Simulation summary

formula & symmetry & method & volume [Å³ per atom] \\
\hline
rhombohedral Hf$_{3}$Si$_{3}$N$_{8}$ & No. 146 & r2SCAN meta-GGA & 11.6 \\